DFT results

Calculations on MgCdTe2 (space group Pmn21) with SevenNet-0+D3(BJ) (machine-learned potential) yield an energy relative to the Pmc21 order of -0.403 meV/atom. With WC, we obtain for MgZnSe₂ (space group Cm) (remark: doubtful: it includes the strain energy of another functional's geometry) an energy relative to the Pmc21 order of 6.445 meV/atom. Calculations on In₂AsSb (space group Pmn2₁) with HSE12s (remark: doubtful: it includes the strain energy of another functional's geometry) yield an energy relative to the Pmc21 order of 5.331 meV/atom. With DFT-LDA, we obtain for MgCdS₂ (space group Pmn2₁) (remark: doubtful: it includes the strain energy of another functional's geometry) an energy relative to the Pmc21 order of 0.073 meV/atom.